According to rev-vdW-DF2, the band of the O-H stretch of weakly hydrogen-bonded OH bonded to In and Si (one mode per cell) at the reacting site after the step O-SiMe3* + InMe3 → O-InMe2* + SiMe4 (earlier: SiMe3(NMe2) binds at O-H and loses NMe2 as HNMe2) on hydroxylated (101) face of α-cristobalite SiO₂ with 4.9 OH nm⁻² present as single silanols (in-plane cell area of 1.6 nm²) (remark: the product may have lower forms) has a mean length of the stretching bonds of 0.986 Å.

According to r2SCAN ΔSCF, the Be(Al)–Ga(Al) center in w-aluminium nitride (charge -1, atom: N with 1 Be at 1.82 Å, 2 Al at 1.86 Å and 1 Ga at 1.93 Å, 1.8 Å from the defect) (remark: such values missed their lab check) has a core-level N 1s binding-energy shift (relative to the perfect crystal) of -0.87 eV, an initial-state part of the N 1s shift (relative to the perfect crystal) of -0.66 eV and a final-state (screening) part of the N 1s shift (relative to the perfect crystal) of -0.21 eV.

At the DFT (r2SCAN) level, an O atom (neighbours Zn at 1.95 Å (which has 5 O), In at 2.08 Å (5 O), In at 2.10 Å (5 O); 2.4 Å from the defect) at interstitial H (charge -1; as H on metal; nearest metals In at 1.9 Å, In at 2.5 Å, In at 2.5 Å, Zn at 2.5 Å and Ga at 2.7 Å) in amorphous In-Ga-Zn oxide (In:Ga:Zn = 2:1:3) (remark: not checked against measurements; a learned potential made the glass; usually not the lowest form at this charge; without the cell's charged background, about 0.2 eV higher per unit of positive charge; with the core hole its sign may differ) shows an initial-state O 1s binding-energy shift (relative to its element's mean in the defect-free film) of -0.50 eV and an initial-state O 1s binding-energy shift (relative to the same atom without the defect) of -0.47 eV.

According to r2SCAN with HSE06 band edges, the Au(Si) defect in silicon carbodiimide nitride (space group Aea2, orthorhombic) has a zero phonon line (electron capture at charge -1) of 3.03 eV, a relaxation energy (electron capture at charge -1) of 0.74 eV, a mean phonon energy (electron capture at charge -1) of 81 meV, a classical barrier to nonradiative capture (electron capture at charge -1) of 1.77 eV and an emission width at 300 K (electron capture at charge -1) of 0.60 eV.

According to DFT (r2SCAN), an O atom (bonded to 2 Ga and 1 Zn at 1.84 to 1.97 Å) in non-crystalline Ga-Zn oxide of metal composition Ga:Zn = 5:1 (defect-free quenched configuration #4) (remark: such values missed their lab check; a learned potential made the glass) has a quadrupole coupling C_Q of ¹⁷O of 5.61 MHz and a field-gradient asymmetry η of 0.60.

At the ωB97M-V//ωB97X-D3(BJ) level, the gas-phase dissociation MnCp(CO)(N2)⁺ → Mn(CO)(N2) + Cp⁺ (remark: not checked against measurements; far from the other functionals; a ground state's spin is unsure) shows a dissociation energy at 0 K of 5.93 eV.

According to RPBE on rescaled rev-vdW-DF2 geometries, Nb in place of one Al atom 4.7 Å below the Al(111) surface (remark: the same calculation in rev-vdW-DF2 missed its lab check on pure metals) has a substitution energy (Nb taken from solid Nb, Al returned to solid Al) of -1.15 eV.

According to LAK on r2SCAN geometries, F-43m ZnTe with [Br_Te] = 1.1×10²¹ cm⁻³ (6.25% of Te sites) (periodically arranged neutral impurities, cell dimensions from r2SCAN+rVV10 for the undoped crystal, no spin-orbit interaction) (remark: not checked against measurements) has a Fermi level above the conduction band edge (undoped host with as many electrons in rigid bands) of 0.572 eV and a density of states at the Fermi level (undoped host with as many electrons in rigid bands) of 8.3e+21 per eV per cm³.

According to rev-vdW-DF2, HfCp2N adsorbed on Hf/N-terminated HfN(100) (remark: an adsorbate's ring lies on the surface, and has nearly left its metal) has a shortest bond from adsorbate Hf to surface N of 2.24 Å, a shortest bond from adsorbate Hf to surface Hf of 3.02 Å, a shortest bond from adsorbate C to surface Hf of 2.39 Å, a shortest bond from adsorbate N to surface Hf of 1.99 Å, a longest Hf-C bond length within the adsorbate of 2.65 Å and a longest C-C bond length within the adsorbate of 1.49 Å.

According to r2SCAN molecular dynamics, the recoil ejection of Hf from the surface of bare monoclinic HfO₂(001) in a rearranged form (kick 50° from the outward normal at a random open azimuth to the Hf atom, which has 5 Hf-O bonds to the surface and lies 0.92 Å below the highest atom, 1.06 nm² cell at 0 K, one trajectory after a recoil of 41.04 eV, the departing fragment being the kicked atoms with any ligands that hung on them, less any that have broken away) (remark: may be off, as the trajectory didn't conserve energy well) has a force pulling the departing fragment back (at 113.46 fs) of 2.55 eV/Å, a force pulling the departing fragment back (at 140.83 fs) of 2.86 eV/Å, a force pulling the departing fragment back (at 188.01 fs) of -3.59 eV/Å and a force pulling the departing fragment back (at 240.77 fs) of 4.36 eV/Å.

At the PBEsol on HSE06 geometries level, the Mg(Si)–Si(N) center in β-trisilicon tetranitride (charge -2, spin 1/2, on the N site with 3 Si at a mean 1.74 Å, about Cs symmetry, nucleus: Si with 4 N at 1.69 to 1.74 Å, 4.14 Å from the atom with the most spin, mean of 2 alike) (remark: the isotropic part lacks core polarization) shows an isotropic ²⁹Si hyperfine coupling a of -28.1 MHz and an axial ²⁹Si hyperfine coupling b (A∥ = a + 2b) of -1.90 MHz.

According to rev-vdW-DF2, Si outdiffusion at θ-CuAl₂(001) (Al termination) (silicon at 1.4 atoms/nm², subsurface-to-surface, from the lowest-energy site 2.15–5 Å deep to the lowest-energy surface site) (remark: not checked against measurements; metastable, as a structure with a displaced host atom lies lower; a lower minimum on the inner side makes the barrier from there higher; the saddle leads to a state with a displaced host atom; not the effective barrier, as the route passes a lower minimum that would trap the atom) has an energy of the saddle point relative to the starting site (without zero-point energy) of 0.17 eV.

According to PW6B95-D3(BJ)//ωB97X-D3(BJ), the gas-phase conversion of SiHCl₃ to SiCl₃OC(CH₃)(O) via protonolysis by CH₃C(O)OH with release of H₂ (remark: the same calculation in ωB97M-V missed its lab check on activation energies) has an activation enthalpy at 298 K (from separated reactants, singlet path) of 77.5 kJ/mol.

According to rev-vdW-DF2, AlClF₂/NiAl(100) (Al-terminated) has a zero-point energy change on adsorption of 0.01 eV, a net Bader charge on the adsorbate of -1.23 e, a work function change on adsorption (one adsorbate per 1.0 nm²) of 0.73 eV and a highest harmonic wavenumber of the adsorbate of 535 cm-1.

According to DFT (r2SCAN), interstitial C near the interface of SiO2 on 4H-SiC(11-20) (4.7 Å into the amorphous SiO2 from interface 1, bonded to 2 O + 1 Si at charge +2, bonded to 1 O + 2 Si at charge -2) (remark: one site in one model; includes a wider rearrangement of the stack; not converged with the cell's size; its depth differs with its charge; the same calculation in HSE06 missed its lab check) has a transition level above valence band of 4H-SiC (0/-1) of 2.13 eV.

At the DD-RSH-CAM level, the Nᵢ defect in ordered AlSb₀.₇₅As₀.₂₅ (space group P-43m, cubic) (chemically ordered alloy) (remark: a lower state may be missing; spin-orbit coupling matters here, and is left out; this method missed its lab check) shows a transition level above valence band (+1/0) of 0.26 eV, a transition level below conduction band (+1/0) of 1.21 eV, a transition level above valence band (0/-1) of 0.93 eV, a transition level below conduction band (0/-1) of 0.54 eV, a transition level above valence band (-1/-3) of 1.05 eV and a transition level below conduction band (-1/-3) of 0.42 eV.

According to a mean-field microkinetic model on rev-vdW-DF2 (worse than guessing on published processes), thermal ALD of Mo on Mo(321) from Mo(PhEt)2, then H2O (doses: 10 Pa for 2 s then 100 Pa for 10 s, with 5 s purges, PhEt: ethylbenzene) (remark: this model missed its lab check; every site acts as a step edge in the model; the precursor already loosens a ligand as it lands; the model has no sink for the precursor's carbon, so any that stays limits growth; saturation is unsure, as dense layers rebuild the surface; no growth of Mo, with solid MoO2 favoured; that may be false, as this functional puts deposition too far uphill) has a net Mo growth per cycle (200 °C) of 0.077 atoms/nm².

According to hybrid DFT (HSE06), interstitial O in amorphous In-Ga-Zn oxide (In:Ga:Zn = 1:2:1) (at a site where it rests at charge 0 as a peroxide ion, with O bonded to Ga at 1.91 Å, Zn at 1.94 Å, and O bonded to Ga at 1.87 Å, Fermi level at the conduction band minimum, against ½O2) (remark: a learned potential made the glass; not checked against measurements, and a related check on crystals missed; one site in one model; includes a lasting rearrangement of the glass) has a formation energy (charge -2) of -1.42 eV.

At the DFT (PBEsol) level, polar orthorhombic (Pca21) Hf₀.₅Zr₀.₅O₂ with Y on 12.5% of the cation sites and Mo on 6.25% of the cation sites (zero external stress, one Hf₁₃Zr₁₃Y₄Mo₂O₆₄ SQS supercell, one domain, index 1 for the long axis and 3 for the polar axis, pointing along P relative to fluorite) (remark: not checked against measurements) shows an elastic constant C11 of 303 GPa, an elastic constant C22 of 343 GPa, an elastic constant C33 of 344 GPa, an elastic constant C23 of 116 GPa, an elastic constant C13 of 94 GPa and an elastic constant C12 of 118 GPa.

According to DFT (r2SCAN), interstitial O next to a vacancy of Y in Al3Y (space group P63/mmc) has a relaxation volume (288-site supercell) of -8.8 Å³, a distance from the defect atom to the nearest Al atom of 1.88 Å, a distance from the O defect atom to the center of the vacant site of 2.32 Å and a Bader charge of the O defect atom of -1.85 e.

According to DFT (r2SCAN), an O atom (bonded to 3 In and 1 Zn; 3.62 Å from the defect) at interstitial H (charge +1; as a hydroxyl; nearest metals In at 2.6 Å, In at 2.7 Å, In at 2.7 Å, In at 2.8 Å and In at 2.9 Å) in amorphous In-Zn oxide (In:Zn = 1:1) (remark: such values missed their lab check; a learned potential made the glass; the sign means little, as η is near 1) has a quadrupole coupling C_Q of ¹⁷O of -2.36 MHz and a field-gradient asymmetry η of 0.96.

According to detailed balance with unit sticking on optB88-vdW//rev-vdW-DF2, adsorbed HCN on the Al/Cu-terminated (001) facet of the η2 phase of CuAl (lattice parameters a > c > b) (remark: the same calculation in rev-vdW-DF2 missed its lab check on binding energies) has a log10 of the desorption rate constant in s⁻¹ (200 °C) of 1.0, a log10 of the desorption rate constant in s⁻¹ (300 °C) of 3.7 and a log10 of the desorption rate constant in s⁻¹ (400 °C) of 5.6.

According to HSE06 on r2SCAN geometries, an In atom (bonded to 5 O at 2.03 to 2.36 Å) in amorphous indium gallium zinc oxide with an atomic ratio of In:Ga:Zn = 4:1:1 (defect-free quenched configuration #6) (remark: such values missed their lab check, which had only other elements; a learned potential made the glass) has a quadrupole coupling C_Q of ¹¹⁵In of 295 MHz.

According to r2SCAN+rVV10, monoclinic (P21/c) ZrO2 with N on 3.12% of the anion sites and compensating vacancies on 1.56% of the O sites (clamped to the polar phase's (001) plane at 0% biaxial strain, in its own lowest orientation, Zr32O61N2 cell) (remark: not checked against measurements) has an energy relative to the polar Pca21 film of -35.1 meV per formula unit.

According to LAK on r2SCAN geometries, a Zn atom (bonded to 4 O; 3.23 Å from the defect) at an O vacancy holding one H (charge +1; as H on metal; the missing O was bonded to 4 Zn; nearest metals Zn at 1.9 Å, Zn at 1.9 Å, Zn at 2.1 Å, Zn at 2.6 Å and Zn at 3.2 Å) in non-crystalline In-Zn oxide of metal composition In:Zn = 1:5 (remark: such values missed their lab check; a learned potential made the glass) has a quadrupole coupling C_Q of ⁶⁷Zn of 17.4 MHz.

At the rev-vdW-DF2//r2SCAN+rVV10 level, the reaction NH3(g) + CH3* → NH2* + CH4(g) (exchange with a surface group; the molecule's H atom bonds to the surface group's C atom, and the rest of the molecule stays on the surface) at a surface Ga atom on otherwise hydrogen-covered (0001) face of GaN subjected to −1.5% strain parallel to the surface (H on 3 of every 4 surface atoms, including a neighbouring Ga, 1.02 nm² slab cell) (remark: not checked against measurements; includes a rearrangement after desorption) shows a desorption energy of the gaseous product of -0.25 eV.

At the DFT (PBEsol) level, anatase-structured TiO₂–SnO₂ ordered as a (100) superlattice (2 and 1 cation planes in turn, stress-free, space group Imma, the ideal anatase cell's axes, single domain at 0 K and fixed strain) (remark: the same calculation in r2SCAN+rVV10 missed its lab check) shows a permittivity between fields of ±1 MV/cm (normal to the layers) of 40.5, a polarization induced by 1 MV/cm (normal to the layers) of 3.50 μC/cm² and an energy density stored at 1 MV/cm (normal to the layers) of 1.75 J/cm³.

According to transition-state theory with Eckart tunneling on PW6B95-D3(BJ)//ωB97X-D3(BJ), the homogeneous gas-phase reaction in which SiH₂(CH₃)(N(CH₃)₂) exchanges a ligand with Al(CH₃)₃ to yield SiH(CH₃)₂(N(CH₃)₂) and AlH(CH₃)₂ (remark: not checked against measurements) has a log10 of the rate constant in cm³ molecule⁻¹ s⁻¹ (100 °C, high-pressure limit) of -22.2, a log10 of the rate constant in cm³ molecule⁻¹ s⁻¹ (200 °C, high-pressure limit) of -20.9, a log10 of the rate constant in cm³ molecule⁻¹ s⁻¹ (300 °C, high-pressure limit) of -19.9 and a log10 of the rate constant in cm³ molecule⁻¹ s⁻¹ (400 °C, high-pressure limit) of -19.2.

At the r2SCAN with HSE06 band edges + a polaron self-interaction correction level, the Br(O) defect in ordered Hf₀.₅Zr₀.₅O₂ (space group P2₁, monoclinic) (ordered alloy, Wyckoff position 2a, neighbors: 2 Zr + 1 Hf + 1 O, mean distance 2.21 Å, optimal growth conditions for incorporation on this site, element-referenced chemical potentials Br: -1.94 eV, O: -5.3 eV) (remark: not converged with the cell's size; not checked against measurements) shows a formation energy with Fermi level at valence band top (charge 0) of 4.50 eV.

At the HSE06 on r2SCAN geometries level, an O atom (bonded to 1 In and 2 Ga; 3.20 Å from the defect) at an O vacancy holding one H (charge -1; as H on metal; the missing O was bonded to 1 In and 2 Ga; nearest metals In at 1.5 Å, Ga at 2.1 Å, Ga at 2.1 Å, In at 3.2 Å and Ga at 3.4 Å) in non-crystalline In-Ga oxide of metal composition In:Ga = 2:1 (remark: such values missed their lab check; a learned potential made the glass; the structure isn't a minimum in HSE06; it may ionize in a larger cell; metals trap two of the electrons, and in HSE06 such forms are almost never as stable as charge +1) shows a quadrupole coupling C_Q of ¹⁷O of 5.55 MHz.

According to RPBE on r2SCAN geometries, vacancy-mediated migration of vanadium in iridium monosilicide (space group Pnma, orthorhombic) (at an Ir lattice site with a paired Ir vacancy, cell axes ordered b < a < c, rich limits bounded by the pure elements or by spontaneously forming vacancies, no competing compounds included) (remark: the same calculation in r2SCAN missed its lab check; an upper bound; diffusion in real samples may be far faster) has an activation energy of diffusion with equilibrium vacancies (Ir-rich) of 4.40 eV and an activation energy of diffusion with equilibrium vacancies (Si-rich) of 3.07 eV.

According to RPBE on r2SCAN+rVV10 geometries, a short-circuited Pt(001)/BaTiO₃(001)/Pt(001) capacitor with a tetragonal P4mm film (17 cation planes thick, ending in BaO, fcc Pt strained to fit the film, abrupt single-domain model, with La in place of all the outermost cations at its top interface, polarized away from the top interface, reached by spontaneous reversal from the opposite polarity) (remark: not checked against measurements) has a shift of the top interface's electron barrier from the stoichiometric interface's (with the stoichiometric capacitor polarized the opposite way) of 0.04 eV.